DFT results

Q: What does evGW@r²SCAN give for C6H8Al2O4 [P-1] (+1% uniaxial strain along [001])?
A: The calculated minimum direct band gap is 6.277 eV.

Task: estimate the r²SCAN+rVV10 result for PtNi5Si3 [Amm2].
Answer: volume per atom 11.6 Å³/atom